Calculated properties

compound  space group  case  method  magnetocrystalline anisotropy energy per unit volume (positive values favor an easy axis) [MJ/m³]  local orbital moment on the most magnetic species [Bohr magnetons]  ν_VRH  longitudinal sound velocity vl (polycrystalline) [km/s]  polycrystalline shear wave velocity [km/s]  Debye temperature derived from elastic moduli [K]
Co4Fe2AlGa  P4/mmm  1 + 1 superlattice  DFT (LDA)  0.025  0.052  0.300  6.606  3.529  531.2
Co2AgSn  P4/mmm  -  DFT (LDA)  -1.289  0.040  0.353  5.008  2.387  335.8